RuPd3Si3Ge (Pm) / r2SCAN / mean atomic volume: 14.7 Å³/atom
AuGe2Zr2 (No. 127) / LDA / DOS near E_F (about ±0.2 eV): 0.372 states/eV per atom / Hill-averaged shear modulus G_H: 69.54 GPa / E_Hill: 180.9 GPa / elastic stiffness coefficient c11: 204.7 GPa / elastic stiffness coefficient c12: 130.1 GPa / elastic stiffness coefficient c13: 119.9 GPa
ReSSe (No. 119), neutral H interstitial, 24-atom cell, from the pure elements / PET-OMat-S (machine-learned potential) / energy of formation: 0.64 eV
Mo2S8SnV (No. 156), Bi atom occupying a Mo lattice site (site 1 of 2), 1 in 6 / vdW-DF-cx (remark: doubtful: it includes the strain energy of another functional's geometry) / ΔE_sub: 4.51 eV
Br4Cl2TeTl2 (No. 12), (110) surface, 11.9 Å film / WC (remark: doubtful: it includes the strain energy of another functional's geometry) / surface formation energy: 0.01 J/m²
Zn3Zr (No. 194), W atom occupying a Zr lattice site, 1 in 6 / optB88-vdW / DOS near E_F (about ±0.4 eV): 0.413 states/eV per atom
Sb4U3 (No. 220) / r²SCAN+SOC (remark: doubtful: the moment doesn't fit the electron count, so bands are partly filled on this k-mesh) / largest atomic spin magnetic moment: 2.113 μB / highest atom-resolved orbital moment m_L in absolute value: 1.369 μB; vs measured: ordered moment 2.36 μB (Th3P4 type, for U, U5-6 sites, net moment along [001])
BaPbHf2O6 (Fm-3m) / HSE06 / CBM effective mass: 0.37 mₑ
AgAu8Pd2, (110)-cut slab, about 8 Å thick (on the ordered crystal's own axes), with Ni for the outermost Au / HSE06 (remark: doubtful) / E_vac − E_F: 4.75 eV
GaS (R-3m), Al substituting for S, 1 in 26 / TM / total spin magnetic moment of the cell: 1 μB / largest atomic spin magnetic moment: 0.077 μB
Pt2S5TaTe (No. 8) / LDA / DOS near E_F (about ±0.4 eV): 0.291 states/eV per atom
TlTe (C2/c) / LDA (remark: doubtful) / DOS near E_F (about ±0.4 eV): 0.335 states/eV per atom
MgPbSe2 (No. 2), neutral Se vacancy (next to 2 Mg and 4 Pb), 32-atom cell / HSE06 / calculated largest eigenvalue gap in the neighborhood of the Fermi level: 0.922 eV / calculated energy gap between occupied and unoccupied states: 0.922 eV
CaGe2NiRu (No. 119), (100) surface, 4.0 Å film / optB86b-vdW / calculated bandgap energy: 0.00 eV
AlGaMgSe3Te (No. 1) / DD-PBE0 / calculated largest eigenvalue gap in the neighborhood of the Fermi level: 2.822 eV / calculated energy gap between occupied and unoccupied states: 2.822 eV
GaO8Pt3 (No. 166), Si atom occupying a Ga lattice site, 1 in 4 / r²SCAN+D3(BJ) / ΔE_sub: -3.34 eV
La4AlGa3O12 (P-1) / PBEsol / theoretical density: 7.108 g/cm³ / mean nearest-neighbor separation: 2.033 Å / lattice constant a: 5.445 Å / cell length b: 5.475 Å / c-axis lattice parameter: 7.710 Å / mean bond length at the Ga site for 6-fold coordination: 1.975 Å
CrTa5 (No. 65), (100) surface, 9.2 Å film / r2SCAN / mean nearest-neighbor separation: 2.685 Å / slab thickness between the outermost nuclei: 6.953 Å / shortest interatomic contact: 2.583 Å
FeMoV6 (No. 123), neutral Mo vacancy, 32-atom cell / r²SCAN-L / DOS near E_F (about ±0.4 eV): 1.159 states/eV per atom
dimolybdenum carbide (Mo2C) (No. 58), (110) surface, 10.4 Å film / LDA / calculated bandgap energy: 0.00 eV; vs measured: bulk Mo2C (hexagonal, L'3 type, P63/mmc): band gap 0 eV (a metal, no gap)
Cl4Cs2F2Ge (No. 139), (100) surface, 14.0 Å film / optPBE-vdW / ionisation energy: 6.89 eV
Cu8In (No. 139), (100) surface, 11.6 Å film / PET-OMat-S (machine-learned potential) / surface formation energy: 1.51 J/m²
ordered Rb2S0.5Se0.5 (No. 123), (101) surface, 13.5 Å film / HSE06 / ionisation energy: 3.46 eV
Rh3TiZr2 (No. 71), (001) surface, 14.6 Å film / r²SCAN+SOC (remark: doubtful: it includes the strain energy of another functional's geometry) / surface formation energy: 1.60 J/m²